Mg3ZrAu4 in P4/mmm
functional: DFT (r2SCAN)
avg. Bader vol. (Mg): 5.7 Å^3
avg. Bader vol. (Zr): 14.6 Å^3
avg. Bader vol. (Au): 28.2 Å^3

AcScUO6 in P-31c
functional: DFT (r2SCAN)
energy offset between the first and second valence bands: 0.19 eV

YCo4Sn4Ge2 in I-42m, no. 121
functional: DFT (r2SCAN)
number of electrons in occupied 4d states per Y atom: 2.2
occupied Y 4d band centre relative to E_F: -3.23 eV
number of electrons in occupied 3d states per Co atom: 8.1
occupied Co 3d band centre relative to E_F: -1.96 eV
number of electrons in occupied 5s states per Sn atom: 1.4
occupied Sn 5s band centre relative to E_F: -7.92 eV

Cs2GaTiCl6 in Immm, no. 71
functional: r2SCAN+U+rVV10
magnetization M: 0.0 μB per atom

Ba2CoSi2O7 in C2/c, no. 15
functional: r2SCAN+U
effective mass m_n* for electrons 8° away from the c axis: 11 m_e
effective electron mass at 8° to the a* axis: 22 m_e
b-axis electron effective mass: 38 m_e

CaTiW(PO4)3 in Cc
functional: r2SCAN+U
magnitude of the Ti quadrupole coupling constant: 54.8 MHz
highest pure quadrupole resonance frequency of titanium: 11.7 MHz
zz component of the W electric-field-gradient tensor in its principal axis system: -26.0 ×10²¹ V/m²
asymmetry parameter of the electric field gradient at W: 0.79

Fr2KMnF6 in I4/mmm
functional: r2SCAN+U
electron effective mass: 6.70 m_e

PrMgGa in P-62m
functional: DFT (r2SCAN)
formation energy per atom: -0.6 eV per atom

Ta2NbZn in P4/mmm
functional: DFT (r2SCAN)
density of states at the Fermi level: 0.79 per eV per atom

HgMnAl4Se8 in P-4, no. 81
functional: r2SCAN+rVV10
m_n* parallel to the (001) plane: 0.22 m_e
m_e* along c: 0.33 m_e

YNi12B6 in R-3m, no. 166
functional: DFT (r2SCAN)
avg. Bader vol. (Y): 14.7 Å^3
avg. Bader vol. (Ni): 10.5 Å^3
avg. Bader vol. (B): 7.8 Å^3

V2CrPd in P4/mmm, no. 123
functional: DFT (r2SCAN)
R(450 nm): 56 %
R(550 nm): 57 %
R(633 nm): 54 %
R(650 nm): 54 %

YHf5 in P-62m, no. 189
functional: DFT (r2SCAN)
λ at the reflectance dip: 690 nm
reflectance R(λ_dip): 52 %

MgHf2Zr in P4/mmm, no. 123
functional: DFT (r2SCAN)
interband imaginary permittivity ε″ at 0.5 eV: 63
interband imaginary permittivity ε″ at 0.75 eV: 45
interband imaginary permittivity ε″ at 1 eV: 41
interband imaginary permittivity ε″ at 1.25 eV: 39
interband imaginary permittivity ε″ at 1.5 eV: 35
interband imaginary permittivity ε″ at 2 eV: 19

CaAu3Sn in P4/nmm, no. 129
functional: DFT (r2SCAN)
avg. Bader vol. (Ca): 15.1 Å^3
avg. Bader vol. (Au): 25.2 Å^3
avg. Bader vol. (Sn): 23.5 Å^3

MgSe (magnesium selenide) in Pmmn, no. 59
functional: r2SCAN+rVV10 shifted to the HSE06 gap
refractive index along the a axis at 589 nm: 2.12
refractive index along the b axis at 589 nm: 2.15
RI at 589 nm (along c): 2.10
experiment: MgSe (phase not stated): refractive index 2.42 (at 589 nm); MgSe (rock salt, Fm-3m): refractive index 2.44 (at 589 nm)